Calculated properties

initially clean rutile TiO$_2$(110) with 5.2 adsorbed HCl molecules per nm², reaction HCl(g) → HCl(surface, split or whole), surface unit cell of 1.15 nm² | rev-vdW-DF2//r²SCAN+rVV10 (remark: not checked against measurements; a rebuilt layer, which a real surface needn't reach; sensitive to the slab's thickness) | mean ΔE$_{rxn}$ from zero up to this coverage -1.03 eV | mean differential reaction energy over the coverage step from 3.5 per nm² to this coverage -0.79 eV
wurtzite Al$_{0.67}$Sc$_{0.33}$N(0001) thin-film capacitor with its top and bottom Al(111) electrodes shorted together, 8 cation planes thick, ordered alloy with zigzag chains of the rarer cation, fcc Al strained to fit the film, abrupt single-domain model, with 1/3 F added for each outermost cation at its top interface, polarized toward the top interface | PBEsol with a finer k-mesh on r²SCAN+rVV10 geometries (remark: the same calculation in HSE06 missed its lab check; an electrode reconstructed) | electron Schottky barrier height with polarization pointing away from the interface 0.53 eV | electron Schottky barrier height with polarization pointing toward the interface 0.47 eV | hole barrier Φ$_h$ at the interface with negative bound polarization charge 2.18 eV | Schottky barrier for holes Φ$_{Bp}$ (P toward the contact) 2.25 eV
gaseous IrCp, name: (cyclopentadienyl)iridium | ωB97M-V//ωB97X-D3(BJ) | spin multiplicity of the lowest electronic state 3
Si2H6 adsorbed on bare Rh(111), coverage 1.01 per nm², reacted: split into Si2H2 (on Rh) and 4 × H (on Rh), 4 Si-H bonds opened | r²SCAN+rVV10 (remark: this method missed its lab check) | reactive adsorption energy E$_{ads}$ vs. gas-phase adsorbate (more negative = stronger binding) -6.60 eV
IrAl (space group Pm-3m), H migration by the interstitial mechanism, no tunneling | PBEsol + harmonic transition-state theory on rescaled r²SCAN geometries and vibrations (remark: not checked against measurements; the real crystal is probably full of vacancies, unlike this ideal one; most of the impurity would be trapped at vacancies, so a measured diffusivity would be lower) | log₁₀[D(100 °C)/(m² s⁻¹)] -14.8 | log₁₀[D(400 °C)/(m² s⁻¹)] -10.9 | log₁₀[D(800 °C)/(m² s⁻¹)] -9.2 | Arrhenius activation energy E$_a$ of diffusion at 400 °C 0.64 eV | log10 of the diffusion pre-exponential factor D$_0$ (m²/s) at 400 °C -6.2
cubic indium(III) oxide, migration of the Co interstitial, path: the lowest for long-range travel, charge +2 | HSE06 (remark: a rival form or path lies close; the supercell may bias an open shell's anisotropy; not checked against measurements) | lowest slope of migration energy vs. tensile biaxial strain in the (001) plane among hop orientations -106 meV/% | biaxial strain sensitivity of the activation energy for migration, (001) plane, tension positive, signed maximum over orientations -33 meV/% | minimum strain derivative of the migration barrier over orientations, uniaxial stress along [110] (tensile strain positive) -82 meV/% | highest change in migration barrier per unit tensile strain over all orientations, uniaxial stress along [110] 46 meV/%
alpha-aluminium fluoride (space group R-3c), substitutional B on the Al site (B$_{Al}$), at the chemical-potential limit giving the lowest formation energy, Δμ(B) = 0 eV, Δμ(Al) = -3.5 eV (elemental references) | r²SCAN with HSE06 band edges (remark: an unsure finite-size correction; not checked against measurements) | formation energy (charge -2, Fermi level at VBM) 23.55 eV
Zr on S's site in free-standing monolayer 1T-ZrS2 | HSE06 (remark: a charge is only barely stable; such values missed their lab check) | ε(1-/2-) − E$_v$ 2.42 eV | E$_c$ − ε(1-/2-) -0.36 eV | (-1/-2) charge transition level relative to the vacuum level -4.69 eV
gas-phase dissociative electron attachment e⁻ + SiF3(OtBu) → SiF3⁻ + OtBu | PBE0-D3(BJ)//ωB97X-D3(BJ) (remark: not checked against measurements) | thermodynamic energy threshold E$_{thr}$ at 0 K 2.94 eV
amorphous In-Ga-Zn oxide (In:Ga:Zn = 2:1:3), O atom (bonded to 2 In and 2 Zn; 3.90 Å from the defect) at interstitial H (charge -1; as H on metal; nearest metals In at 1.8 Å, In at 2.5 Å, In at 2.9 Å, In at 3.2 Å and Zn at 3.3 Å) | HSE06 on r²SCAN geometries (remark: such values missed their lab check; a learned potential made the glass; usually not the lowest form at this charge; the sign means little, as η is near 1) | oxygen-17 quadrupolar coupling C_Q 2.79 MHz
gaseous Ge(NHMe)4 | PBE0-D3(BJ) | r(Ge-N) between the central atom and the ligand 1.825 Å | IAO partial charge of the central Ge atom 1.34 e | net atomic charge of the central germanium atom by Bader partitioning 2.20 e
wurtzite GaN, (0001) film at +2% biaxial strain, single domain | r²SCAN+rVV10 (remark: not checked against measurements) | clamped-film piezoelectric coefficient d$_{33}$,f along the film normal 2.81 pm/V
zincite (zinc oxide), substitutional Sn on the Zn site (Sn$_{Zn}$), most favourable atomic arrangement for each defect charge | r2SCAN (remark: not checked against measurements) | algebraically smallest eigenvalue of P$_{ij}$, the elastic dipole tensor, in the +2 charge state with E$_F$ at the valence-band edge (positive if the crystal expands) 9.8 eV | intermediate principal value of the elastic dipole tensor (positive = expansive) for charge state +2, Fermi level at the VBM 13.4 eV | maximum eigenvalue of the elastic dipole tensor P$_{ij}$ for q = +2 and E$_F$ = E$_{VBM}$ (positive = expansive) 13.4 eV
clean Si0.5Ge0.5(001)-2×1, band of the Ge-H stretch of GeH3 bonded to Si (one mode per cell) at the reacting site after the step GeH4(g) → GeH3* + H* (at the two atoms of one dimer (bare Si and bare Si)), 2.5 nm² supercell | PBEsol (remark: the product may have lower forms) | average bond length for the stretching mode 1.537 Å
otherwise H-covered Si(001)-2×1, reaction H2O(g) → OH* + H* (dissociative adsorption) at the two atoms of one dimer (bare Si and bare Si), 2.36 nm² cell | transition-state theory on RPBE//r²SCAN+rVV10 (remark: r2SCAN+rVV10 missed its lab check on barriers) | log10 r (r in s⁻¹ per free site), from the gas phase at 1 Torr and 400 °C 3.2 | log10 r (r in s⁻¹ per free site), from the gas phase at 1 Torr and 600 °C 3.0 | log10 r (r in s⁻¹ per free site), from the gas phase at 1 Torr and 800 °C 2.9 | log10 r (r in s⁻¹ per free site), from the gas phase at 1 Torr and 1000 °C 2.9 | log10 of the surface reaction rate constant in s⁻¹, starting from the adsorbed state, at 400 °C 11.5 | log10 of the surface reaction rate constant in s⁻¹, starting from the adsorbed state, at 600 °C 11.7
wz-GaN:Zn,Zr with 4.17% Zn and 4.17% Zr as percentages of all cation sites, zero stress, one Ga$_{44}$Zn$_2$Zr$_2$N$_{48}$ special quasirandom structure (SQS), single-domain | LDA (remark: not checked against measurements) | C11 346 GPa | C12 140 GPa | C13 108 GPa | C33 374 GPa | C44 89 GPa
porous organosilica glass (SiCOH) with Me/Si = 2/3 (simulation cell: Si$_{27}$C$_{18}$O$_{45}$H$_{54}$), reaction Si-CH3 + HF → Si-F + CH4 of one molecule with one Si-CH3 bond, a single typical 1.84 Å bond between the attacked Si (bound to 3 O, 1 C) and the leaving C (bound to 3 H, 1 Si, angles to the bond 110°, 111°, 112°) | PBE0-D3(BJ) on r²SCAN+rVV10 geometries (remark: the glass is a bond-switching model) | calculated E$_g$ (Γ point, unreacted cell without the molecule) 7.77 eV | calculated E$_g$ (supercell, Γ, pre-reaction complex) 7.70 eV | calculated E$_g$ (Γ point, TS) 7.72 eV | calculated zone-centre energy gap of the cell at the product geometry 7.83 eV
In3AlAs4 (space group P-43m), interstitial H, an ordered alloy | HSE06 | closest hydrogen–arsenic distance, charge state +1 1.55 Å | closest hydrogen–aluminum distance, charge state -1 1.69 Å
amorphous mixed oxide of indium, gallium and zinc in the atomic proportions 5:1:3, O atom (bonded to 2 In and 1 Ga at 1.91 to 2.15 Å), undefected host, quenched structure no. 3 | LAK on r²SCAN geometries (remark: such values missed their lab check; a learned potential made the glass) | oxygen-17 quadrupolar coupling C_Q 4.89 MHz
an isolated pair of neutral Fe and Rh atoms, lowest electronic state found, classical scattering by the repulsive part of the potential, by centre-of-mass energy | scalar-relativistic ωB97M-V (remark: not checked against measurements) | momentum transfer cross-section σ$_{mt}$ at a collision energy of 100 eV 3.69 Å² | momentum transfer cross-section σ$_{mt}$ at a collision energy of 300 eV 2.39 Å² | momentum transfer cross-section σ$_{mt}$ at a collision energy of 1000 eV 1.37 Å² | momentum transfer cross-section σ$_{mt}$ at a collision energy of 3000 eV 0.737 Å²
a Si dangling bond (backed by three O) near the interface of SiO2 on Si(001) (model 4), 3.3 Å into the amorphous SiO2 from interface 1, total charge 0, reaction: Si• + H2 → Si-H + H | LC-ωPBE + transition-state theory with a kT/h prefactor (remark: one path at one site in one model; the products have a lower arrangement; the same calculation in HSE06 missed its lab check) | log10 k_−1 (k_−1 in s⁻¹, reverse step, ZPE-corrected) at 125 °C 9.2 | log10 k_−1 (k_−1 in s⁻¹, reverse step, ZPE-corrected) at 400 °C 10.9
gaseous GeH3Cl, name: chlorogermane | ωB97X-D3(BJ) | zero-point vibrational energy (ZPVE) 0.680 eV | smallest harmonic wavenumber 437 1/cm | maximum harmonic wavenumber ν̃_max 2220 1/cm
amorphous mixed oxide of indium, gallium and zinc in the atomic proportions 1:2:1, Ga atom (bonded to 4 O at 1.82 to 1.87 Å) (the lower in coupling of 2 such), undefected host, quenched structure no. 4 | r2SCAN (remark: such values missed their lab check; a learned potential made the glass) | gallium-71 quadrupolar coupling C_Q -17.4 MHz | EFG asymmetry parameter η 0.35
amorphous mixed oxide of indium, gallium and zinc in the atomic proportions 3:1:1, 14 Zn atoms, undefected host, quenched structure no. 3 | r2SCAN (remark: not checked against measurements; a learned potential made the glass) | average initial-state Zn 1s binding energy shift of the 12 atoms coordinated by 4 O, relative to the average over all Zn atoms 0.02 eV
gas-phase reaction NiHI → Ni + HI | ωB97M-V//PBE0-D3(BJ) (remark: not checked against measurements; spin-orbit coupling is treated only roughly; a ground state's spin is unsure) | reaction enthalpy change, ΔH$_{rxn}$ (298 K) 185.8 kJ/mol | reaction Gibbs energy, Δ$_r$G, at T = 298 K and p = 1 bar 158 kJ/mol | reaction Gibbs energy, Δ$_r$G, at T = 500 K and p = 1 bar 138 kJ/mol | reaction Gibbs energy, Δ$_r$G, at T = 700 K and p = 1 bar 119 kJ/mol
cubic Ir$_7$Sc$_4$Si$_6$ (space group Im-3m), r2SCAN-relaxed structure | PBEsol | resistivity–mean free path product, constant-λ approximation 22.4 ×10⁻¹⁶ Ω m²
amorphous Si$_3$N$_4$ with 4.3 NH$_2$ and 4.3 NH per 100 Å² of surface, HCOOH adsorbed, 1.16 nm² supercell, gas pressure 10 Pa | transition-state theory on rev-vdW-DF2//r²SCAN+rVV10 (remark: not checked against measurements; one patch of a glass that a learned potential made; the slab has a lower form) | log10(equilibrium coverage) of the molecularly adsorbed species at 250 °C, as a fraction of sites and with reactions neglected -4.5
O_i in a melt-quenched a-InGaZnO$_4$ model, dT/dt = -3 K/ps during the quench, at a site where it rests at charge 0 as a peroxide ion, with O bonded to Ga at 2.06 Å, In at 2.37 Å, In at 2.44 Å, and O bonded to Ga at 1.86 Å, In at 2.44 Å | HSE06 (remark: a learned potential made the glass; not checked against measurements, and a related check on crystals missed; a single hole may be bound too weakly; one site in one model) | E$_c$ − ε(1-/2-) 1.37 eV | ε(1-/2-) − E$_v$ 1.20 eV
Ga-site Ge in free-standing GaSe single layer | dielectric-dependent range-separated hybrid r²SCAN (remark: such values missed their lab check) | ε(1+/0) − E$_v$ 2.25 eV | E$_c$ − ε(1+/0) 1.49 eV | (+1/0) charge transition level relative to the vacuum level -4.54 eV | ε(0/1-) − E$_v$ 2.70 eV | E$_c$ − ε(0/1-) 1.03 eV | (0/-1) charge transition level relative to the vacuum level -4.09 eV
alpha-gallium(III) oxide, substitutional Hf on the Ga site (Hf$_{Ga}$), direction-averaged, q = +1, n$_{def}$ = 1e20 cm⁻³, carrier-phonon scattering not included | r²SCAN + T-matrix and Boltzmann transport (remark: this method missed its lab check on dopants that give free carriers; the defect's scattering is probably a little low) | relative lowering of the 300 K lattice thermal conductivity 16 % | increase in inverse thermal conductivity at room temperature 11 m K/kW
single Mo adatom on suspended graphene with a six-atom vacancy formed by removing one hexagonal ring | RPBE on r²SCAN+rVV10 geometries (remark: the same calculation in r2SCAN+rVV10 missed its lab check) | adsorption energy at the most stable site, relative to the isolated atom (positive = bound) 7.82 eV | energy at the most stable site relative to an adatom on the pristine sheet -8.00 eV
bare NiSi(010), in the setting Pnma, whose b is the shortest axis, surface Si atom (bonded to 4 Ni and Si, and to Cl of the adsorbate; 0.1 Å above the adsorbate-free surface's top heavy atom) beside reacted PCl3 (split into Cl2P (on Ni and Si) and Cl (on Si)), coverage 0.89 per nm² | PBEsol ΔSCF on r²SCAN+rVV10 geometries (remark: its lab check passed, but had no case like this; the thin slab distorts; the surface is metastable, as it has a lower form; other products may be lower) | Si 2p3/2 BE (vs. E$_F$, one-point calibration to experiment) 100.03 eV | E$_B$(Si 2p3/2) − E$_B$(substrate Si 2p3/2) 0.26 eV